According to r2SCAN+rVV10, one HCl molecule in amorphous SiO2 (low density) (guest stationary in the most stable position of one cell, its centre 3.29 Å from the nearest atom of the empty glass, nearest guest–host pair H–O at 2.01 Å) (remark: the glass is a bond-switching model) has a net AIM charge on the molecule of -0.01 e, an intramolecular bond distance of 1.291 angstrom, a greatest distance moved by any atom of the glass of 0.04 angstrom and a host strain energy of 0.02 eV.

According to r2SCAN+rVV10, one HF molecule in Si30C10O55H30 supercell representing OSG (SiCOH) with 1 terminal methyl per 3 Si (guest stationary in the most stable position of one cell, its centre 2.34 Å from the nearest atom of the empty glass, nearest guest–host pair H–O at 1.63 Å) (remark: the glass is a bond-switching model) has a net AIM charge on the molecule of -0.05 e, an intramolecular bond distance of 0.958 angstrom, a greatest distance moved by any atom of the glass of 0.11 angstrom and a host strain energy of 0.06 eV.